First-principles data

At the GGA-PBE level, InGaAl2As2Sb2 [Pm] shows a bulk modulus of 49 GPa. At the GGA-PBEsol level, the (110) surface of YInN2 [P4/mmm] (7.2 Å film) shows a mean distance to the nearest neighbour of 2.320 Å, a distance between the film's outermost nuclei of 4.758 Å and a shortest distance between two atoms of 2.277 Å. At the GGA-PBE level, a monoclinic InSn(010) slab [C2/m, No. 12] (t<sub>film</sub> = 11.3 Å) shows a work function of 4.0 eV. According to SevenNet-0 (machine-learned potential), the (11-20) surface of MgZn3O4 [R3m] (4.8 Å film) has a surface energy of 1.0 J/m². According to DFT-LDA, a rhombohedral Cs<sub>2</sub>FI(11-20) slab [R-3m, No. 166] (t<sub>film</sub> = 9.6 Å) has a calculated band gap of 3.3 eV. According to DFT-LDA, a neutral Zr interstitial in ZrGeSb [P4/nmm] (24-atom cell, from the pure elements) has a formation energy of 1.8 eV. At the WC level, a monoclinic Ta<sub>2</sub>NbAl<sub>9</sub>(100) slab [C2/m, No. 12] (t<sub>film</sub> = 8.5 Å) shows a work function of 4.0 eV. At the r²SCAN+D3(BJ) level, a 2D form of trigonal Sn<sub>2</sub>SeS<sub>3</sub> [P-3m1, No. 164] (2-layer stack) shows a cleavage energy of 0.3 J/m².